DFT results

With HSE06, we obtain for Al1 N3 Y2 (C2/m, monoclinic) a mean separation ⟨d⟩ between yttrium and its 6 closest neighbors of 2.386 Å.
With TPSS, we obtain for ordered Na0.5Li0.5BeAs (P-3m1, trigonal) an orientationally averaged effective hole mass (harmonic average) of 0.361 m_e.
Calculations on a substitutional silver impurity at the indium site (Ag_In) in In2 P1 Pt8 (Cmmm, orthorhombic) (sublattice concentration 1/6) with PBEsol yield a substitution energy E_sub of 1.9 eV.
With LDA+U, we obtain for As1 O8 Sc2 V1 (I-4m2, tetragonal) an orientationally averaged effective hole mass (harmonic average) of 3.442 m_e.